DFT results

Si-Si bond-breaking attack of NH₂O⁻(aq) on the Si(OH)₃-SiH₃ cluster model of silicon, extra explicit waters: 3, etchant: 1 M, mechanism: associative
functional: LC-ωPBE-D3(BJ)/SMD//B3LYP-D4
remark: this method missed its lab check; the change with temperature is unreliable; B3LYP-D4 and ωB97M-V disagree, so the saddle may be misplaced
log10 of the pseudo-first-order Eyring rate constant per bond in s⁻¹ at 80 °C and 1 mol/L etchant: 4.6

acid dissociation C₃H₆NO₂S⁻ ⇌ C₃H₅NO₂S²⁻ + H⁺ in aqueous solution, ligand, in any protonation state: L-cysteinate
functional: r2SCAN-D4/SMD//B3LYP-D4 with no outer waters and a literature proton hydration energy
remark: the same calculation in ωB97M-V/SMD missed its lab check; the method's mean absolute error on like measurements is 3.4 log units
dissociation constant (pKa, 25 °C): 19.7

the gas-phase dissociative ionization e⁻ + RuO3 → RuO2⁺ + O + 2 e⁻
functional: r2SCAN-D4//ωB97X-D3(BJ)
remark: not checked against measurements
thermochemical threshold Eth(0 K): 14.58 eV

gaseous SnMe(NMe2)3, name: tris(dimethylamido)(methyl)tin
functional: ωB97M-V//ωB97X-D3(BJ)
contribution of tin 5p atomic orbitals to the molecular orbital holding the excess electron in the relaxed anion: 34 %
contribution of nitrogen 2p atomic orbitals to the molecular orbital holding the excess electron in the relaxed anion: 27 %
contribution of tin 5s atomic orbitals to the molecular orbital holding the excess electron in the relaxed anion: 18 %
contribution of hydrogen 1s atomic orbitals to the molecular orbital holding the excess electron in the relaxed anion: 6 %
contribution of carbon 2p atomic orbitals to the molecular orbital holding the excess electron in the relaxed anion: 5 %
contribution of nitrogen 2s atomic orbitals to the molecular orbital holding the excess electron in the relaxed anion: 4 %

SH⁻ formation via the gas-phase ion-pair process Sb(SH) + e → SH⁻ + Sb⁺ + e
functional: ωB97M-V//ωB97X-D3(BJ)
remark: not checked against measurements; an atom's spin-orbit lowering may be too small
thermochemical threshold Eth(0 K): 8.71 eV

F on O's site in amorphous In-Ga-Zn oxide (In:Ga:Zn = 1:4:1), at an O site originally bonded to Ga at 1.91 Å, Zn at 1.92 Å, In at 2.44 Å, Fermi level at the conduction band minimum, against ½F2 and ½O2
functional: DFT-r2SCAN
remark: a learned potential made the glass; not checked against measurements; one site in one model
ΔEf (charge +1): -1.12 eV
ΔEf (charge -1): 0.19 eV

the reaction SiIOH* → OH* + SiI* on Ru/Si-terminated CsCl-type RuSi(110)
functional: optB88-vdW//rev-vdW-DF2
remark: the same calculation in rev-vdW-DF2 missed its lab check; the saddle has no imaginary mode on a rigid slab
forward barrier Ea,fwd, referenced to the adsorbed reactant: 0.93 eV

orthorhombic Sc₃RuC₄ [No. 71], r²SCAN geometry, a < b < c setting
functional: PBEsol + Boltzmann transport with a constant mean free path
remark: the same calculation in r2SCAN missed its lab check; the lattice has imaginary phonons at 295 K in one or more functionals; the mean Hall coefficient's sign depends on the scattering that is assumed; so anisotropic that a polycrystal's value can lie far from the mean
ordinary RH at 295 K (H ∥ a, low-field limit, negative if electron-like): -0.506 ×10⁻¹⁰ m³/C
295 K ordinary Hall coeff. (low field, B along b, − for electrons, + for holes): -5.70 ×10⁻¹⁰ m³/C
initial slope dρ_H/dB of the ordinary Hall resistivity at 295 K for B ∥ c (negative if electron-like): -0.791 ×10⁻¹⁰ m³/C
direction-averaged ordinary low-field Hall coefficient RH at 295 K (negative for electrons): -2.33 ×10⁻¹⁰ m³/C

cubic W [No. 229], pure shear stress on the (110) plane in the [1-11] direction
functional: DFT-PBEsol
true shear stress at a shear strain of 1.4%: 2.28 GPa
true shear stress at a shear strain of 3.5%: 5.64 GPa
true shear stress at a shear strain of 7%: 10.7 GPa
true shear stress at a shear strain of 10.5%: 14.8 GPa
true shear stress at a shear strain of 14%: 17.6 GPa
true shear stress at a shear strain of 17.5%: 18.6 GPa

AlN(10-10), with one NH2 on each top Al and one H on each top N, after adsorbing 6.5 HCl per nm², removal of one surface atom as NH3(g), 0.93 nm² surface cell
functional: rev-vdW-DF2//r2SCAN+rVV10
remark: not checked against measurements; an upper bound
ΔE_rem (minimum over sites found, any ligands supplied by the surface): 0.78 eV

a-SiO₂ with a surface OH coverage of 4.1 per nm², (cyclopentadienyl)tris(dimethylamido)hafnium adsorbed on a full inhibitor layer of butyltrihydroxysilane (bound by Si(nBu)(OH)3 + H* → SiC4H11O2* + H2O; 2.8 per nm²), less one molecule per cell,, 1.45 nm² supercell, gas pressure 10 Pa
functional: transition-state theory on optB88-vdW//r2SCAN+rVV10
remark: not checked against measurements; a better pose may have been missed; one patch of a glass that a learned potential made; the slab has a lower form; with estimated vibrations
log10 of the equilibrium fractional coverage of the molecular (non-dissociated) precursor state at 250 °C, ignoring its reactions: -4.5

HCO adsorbed on the Al-terminated RuAl(100) surface
functional: rev-vdW-DF2
Bader net charge Q_ads: -2.30 e
work-function difference between the surface with and without the adsorbate, one adsorbate per 1.07 nm²: 0.35 eV
top harmonic vibrational frequency of the adsorbed species: 2943 cm⁻¹